Computed values

| Compound | Theory | Result |
|---|---|---|
| BiNbO4(110) covered by hexagonal BN(0001) | r2SCAN+rVV10 | work of separation W_sep 0.24 J/m²; smallest cross-interface atomic separation 2.52 angstrom; interface dipole Δ 0.03 eV |
| P63/mmc MoSe2(0001) on P212121 KAs(010) | r2SCAN+rVV10 | work of separation W_sep 0.26 J/m²; smallest cross-interface atomic separation 3.22 angstrom; interface dipole Δ 2.03 eV |
| LaTaO4(100) covered by cubic GaN(110) | r2SCAN+rVV10 | work of separation W_sep 1.20 J/m²; smallest cross-interface atomic separation 1.95 angstrom; interface dipole Δ 1.15 eV |
| Cd(0001) on C-ended MoC(0001) (tungsten carbide structure) | r2SCAN+rVV10 | work of separation W_sep 2.01 J/m²; adhesion work (no more than twice the surface energy of the metal) 0.92 J/m²; wetting angle θ 0 deg; vertical distance across the interface 2.02 angstrom |